With DFT (r2SCAN), we obtain for a (210)-oriented cubic lithium tetrafluoroantimonate surface (P213) (terminated by F over Sb) a surface energy σ of 0.38 J/m². Calculations on a (001)-oriented triclinic CuFNbO3 surface (P-1) (terminated by O over F) with DFT (r2SCAN) yield a surface energy σ of 0.93 J/m². With DFT (r2SCAN), we obtain for a (001)-oriented triclinic Bi4Nb2O11 surface (P-1) (terminated by half a plane of O over O) a surface energy σ of 0.40 J/m². Calculations on a (10-1)-oriented monoclinic Mg3Ru2Y4 surface (P2/m) (terminated by half a plane of Mg over YMg) with DFT (r2SCAN) yield a surface energy σ of 0.81 J/m². With DFT (r2SCAN), we obtain for a (001)-oriented L10 NiPt surface (terminated by half a plane of Ni over Pt) a surface energy σ of 2.37 J/m². With r2SCAN+rVV10, we obtain for a (111)-oriented cubic AgCr2Te4 surface (Fd-3m) (terminated by half a plane of Cr over Ag) a surface energy σ of 0.69 J/m². With DFT (r2SCAN), we obtain for a (100)-oriented orthorhombic AsCaPSrZn surface (Cmc21) (terminated by AsCaPSrZn over AsCaPSrZn) a surface energy σ of 1.04 J/m². Calculations on a (010)-oriented olivine-type GeHoNaO4 surface (terminated by half a plane of Na over O) with DFT (r2SCAN) yield a surface energy σ of 0.99 J/m². Calculations on the (010) surface of CdZnSe2 (Cm) (ending in CdZnSe2 over CdZnSe2) with r2SCAN+rVV10 yield a surface energy σ of 0.49 J/m². Calculations on the (101) surface of ThCr2Si2-type SrCo2P2 (I4/mmm) (ending in P over Co) with DFT (r2SCAN) yield a surface energy σ of 1.25 J/m². Calculations on a (103)-oriented tetragonal Au2Si2Sr surface (I4/mmm) (terminated by Au over Si) with DFT (r2SCAN) yield a surface energy σ of 0.74 J/m². Calculations on a (001)-oriented tetragonal GeLi surface (I41/amd) (terminated by Li over Ge) with DFT (r2SCAN) yield a surface energy σ of 0.36 J/m². Calculations on a (110)-oriented cubic B6Co4O13 surface (I-43m) (terminated by half a plane of B over 2 O) with r2SCAN+U yield a surface energy σ of 1.38 J/m². Calculations on the (011) surface of Zn3(HPO4)(SeO3)2·H2O (P-1) (ending in ZnHSe over O) with DFT (r2SCAN) yield a surface energy σ of 0.44 J/m². Calculations on a (10-11)-oriented B35 CoSn surface (terminated by half a plane of Co over Sn) with DFT (r2SCAN) yield a surface energy σ of 1.29 J/m². Calculations on a (110)-oriented monoclinic F3Nb2O2 surface (C2/c) (terminated by F over F, Nb and O) with DFT (r2SCAN) yield a surface energy σ of 1.16 J/m².